{"formula": "RhCu6Pt", "sg": "P-6m2", "xc": "rVV10", "remark": "doubtful: it includes the strain energy of another functional's geometry", "E_form [eV per atom]": 0.0}
{"formula": "SnCdO2", "sg": "P21/m", "xc": "r2SCAN", "E_form [eV per atom]": -1.3}
{"formula": "Mn7InN2", "sg": "P4/mmm", "xc": "SOGGA", "remark": "doubtful: it includes the strain energy of another functional's geometry", "E_form [eV per atom]": -0.3}
{"formula": "InCuS", "sg": "R-3m", "xc": "PBEsol", "E_form [eV per atom]": 0.0}
{"formula": "Mg3Zn3S2Se4", "sg": "Cm", "xc": "MACE-MPA-0 (machine-learned potential)", "E_form [eV per atom]": -1.0}
{"formula": "TaVCo3Cu", "sg": "R3m", "xc": "r2SCAN", "remark": "doubtful: the cells may be in different spin or electronic states, so their differences needn't come from the stated change", "E_form [eV per atom]": 0.1}
{"formula": "inverse Heusler Ti2FeGa", "sg": "F-43m", "xc": "mBEEF", "E_form [eV per atom]": -0.2}
{"formula": "Ag5HCl4", "sg": "I4/mmm", "xc": "PBEsol", "E_form [eV per atom]": -0.2}
{"formula": "Mo2Ti3Hf2N7", "sg": "R3m", "xc": "PET-OMat-S (machine-learned potential)", "E_form [eV per atom]": -1.3}
{"formula": "In3TiSn2O6", "sg": "C2/m", "xc": "HSE06", "E_form [eV per atom]": -1.4}
{"formula": "TiNbRu3Al3", "sg": "Pmm2", "xc": "PET-OMat-S (machine-learned potential)", "E_form [eV per atom]": -0.4}
{"formula": "V2Hf2O7", "sg": "C2/m", "xc": "r2SCAN", "E_form [eV per atom]": -3.1}
{"formula": "rhombohedral perovskite LaCuO3", "xc": "HSE06", "remark": "doubtful: it includes the strain energy of another functional's geometry", "E_form [eV per atom]": -2.0}
{"formula": "LaAsSb", "sg": "P4/nmm", "xc": "mBEEF", "remark": "doubtful: it includes the strain energy of another functional's geometry", "E_form [eV per atom]": -1.0}
{"formula": "InAu2Sb", "sg": "P-1", "xc": "TM", "remark": "doubtful: it includes the strain energy of another functional's geometry", "E_form [eV per atom]": -0.1}
{"formula": "FeAlGe", "sg": "P4/nmm", "xc": "AM05", "remark": "doubtful: it includes the strain energy of another functional's geometry", "E_form [eV per atom]": -0.3}
{"formula": "MnFe2PdCo2", "sg": "P4mm", "xc": "LDA", "remark": "doubtful: it includes the strain energy of another functional's geometry", "E_form [eV per atom]": 0.2}
{"formula": "AuBi", "sg": "P63/mmc", "xc": "WC", "E_form [eV per atom]": -0.1}
{"formula": "Au3Cu", "sg": "I4/mmm", "xc": "RPA@r2SCAN", "E_form [eV per atom]": 0.0, "observed": "Au3Cu (phase not stated): formation enthalpy -16.1 kJ/mol (298 K)"}
{"formula": "HfNi6Sb", "sg": "P4/mmm", "xc": "PBEsol", "E_form [eV per atom]": -0.4}
{"formula": "Co2AgSb4", "sg": "R-3m", "xc": "r2SCAN", "E_form [eV per atom]": 0.1}
{"formula": "In2GeTe4", "sg": "I-4m2", "xc": "PET-MAD-S 1.6 (machine-learned potential)", "E_form [eV per atom]": -0.2}
{"formula": "PtZrSnSe6", "sg": "P-31c", "xc": "r2SCAN+rVV10", "E_form [eV per atom]": -0.7}
{"formula": "V2CrMn", "sg": "Fm-3m", "xc": "HSE06", "E_form [eV per atom]": 0.4}
{"formula": "CsMg2Pb2As3", "sg": "Pmmm", "xc": "revTPSS", "remark": "doubtful: it includes the strain energy of another functional's geometry", "E_form [eV per atom]": -0.3}
{"formula": "Hf2VSi2", "sg": "P4/mbm", "xc": "PET-OMat-S (machine-learned potential)", "E_form [eV per atom]": -0.7}
{"formula": "Ti4CdSb", "sg": "P-6m2", "xc": "optB88-vdW", "remark": "doubtful: it includes the strain energy of another functional's geometry", "E_form [eV per atom]": -0.2}
{"formula": "Hf4AuCuC2", "sg": "P-6m2", "xc": "r2SCAN", "E_form [eV per atom]": -0.7}
{"formula": "Sr3Ta2ZrO9", "sg": "P-3m1", "xc": "HSE06", "E_form [eV per atom]": -3.1}
{"formula": "Ni9InSn2", "sg": "P4/mmm", "xc": "PET-OMat-S (machine-learned potential)", "E_form [eV per atom]": -0.1}
{"formula": "BaFePdP2", "sg": "F222", "xc": "BLYP", "remark": "doubtful: it includes the strain energy of another functional's geometry", "E_form [eV per atom]": -0.7}
{"formula": "CuC6F5", "sg": "Cmcm", "xc": "PET-MAD-S 1.6+D3(BJ) (machine-learned potential)", "E_form [eV per atom]": -0.7}